Simulation summary

We ran r2SCAN on a (0001)-oriented kagome FeSn surface [P6/mmm] and found that its surface energy γ is 1.0 J/m². When YCoAl₂ [Cmcm] is calculated with r²SCAN+DMFT at 600 K with a fixed double counting, the relative DMFT spectral weight of the magnetic ions at the poorer gap edge (taken as 0 for no gap or a gap set by a wide band) is 0.00 %. When a (011̄5)-oriented Ti₈C₃N₂ surface [R3̄m] is calculated with r2SCAN, the surface energy γ is 2.5 J/m². When wolframite InTaO4 [P2/c] is calculated with HSE06, the calculated band-gap energy is 5.3 eV. When LuGe [Cmcm] is calculated with r2SCAN, the crystal density is 9.76 g/cm³, the formation energy with respect to competing phases is -24 meV per atom, the cohesive energy Ec is 4.96 eV per atom and the DOS(EF) is 0.39 per eV per atom. When CdSnGeAsP [P1] is calculated with r2SCAN, the crystal density is 5.63 g/cm³, the formation energy with respect to competing phases is 99 meV per atom, the cohesive energy Ec is 2.95 eV per atom and the DOS(EF) is 0.04 per eV per atom. When a (101)-oriented Li₂SnGeS₄ surface [I4̄2m] is calculated with r2SCAN, the VBM depth below vacuum is 5.4 eV. When Ti2NH [P3m1] is calculated with r2SCAN, the heat of formation is -1.3 eV per atom. We ran AFQMC on cohesion (with the RPA's size correction) on SrZn₂N₂ [P3̄m1] and found that its AFQMC cohesive energy is 3.26 eV per atom and its relative correlation contribution to the cohesive energy is 59.6 %. When La₃MnBi₅ [P6₃/mcm] is calculated with r2SCAN, the highest magnetic moment on any atom is 4.19 μB, the magnetisation μ0M is 0.16 T, the abs(P(EF)) is 29 % and the energetic preference for ferromagnetism over the lowest-lying alternative ordering is 13 meV per magnetic atom. When Pb₂V₃O₉ [Cc] is calculated with derived from the RPA on the spins' coupling (on r²SCAN+U's orbitals) (remark: too small to rank the orders), the RPA stabilization energy of the lowest antiferro- or ferrimagnetic order over FM is 1 meV per magnetic atom. We ran AFQMC on cohesion (with the RPA's size correction) on Cs2S2 [Immm] and found that its AFQMC cohesive energy is 3.04 eV per atom and its relative correlation contribution to the cohesive energy is 42 %. When Ba₂Ti₃O₈ [C2/c] is calculated with r²SCAN+U, the heat of formation is -3.3 eV per atom. We ran r2SCAN on CaNi5 [P6/mmm] and found that its crystal density is 6.90 g/cm³, its formation energy with respect to competing phases is 1 meV per atom, its cohesive energy Ec is 4.30 eV per atom and its DOS(EF) is 0.87 per eV per atom. As measured, it has a density of 6.5 g/cm³. When Pb₃Fe₂F₁₂ [P1̄] is calculated with r²SCAN+U, the highest magnetic moment on any atom is 4.07 μB, the magnetisation μ0M is 0.00 T and the energetic preference for ferromagnetism over the lowest-lying alternative ordering is -42 meV per magnetic atom. We ran r2SCAN on Ag₂GeO₃ [P2₁2₁2₁] and found that its ε_elec from r2SCAN is 5.49.